DFT results

rhombohedral Te2 V1 (R3m) (under an applied pressure of 1 GPa) was studied in rev-vdW-DF2, where its density of states within about 0.2 eV of the Fermi level equals 0.519 states/eV per atom, its mean Fermi velocity equals 2.493 10⁵ m/s, its spin polarisation near the Fermi level equals -46.15 % and its largest spin moment on one atom equals 0.810 μB.
Within DFT (PBEsol), MgPb2SSe2 (Cmc21) is found to have a hole mass (harmonic mean over directions) of 0.202 m_e.
Within r²SCAN+D4, C2H4N2S2 (P21/c) (at 4 GPa) is found to have a volume of 10.2 Å³ per atom.
Lu2ScAuO6 (P-1) (on the lattice of Lu2ScCuO6) was studied in mBJ, where its calculated smallest direct gap equals 3.185 eV.